## Ga3AlP4 (space group P-43m), La on Ga's site, an ordered alloy
HSE06 results
nearest-neighbour La–P distance, charge state 0: 2.74 angstrom
La off-site displacement, q = 0: 0.14 angstrom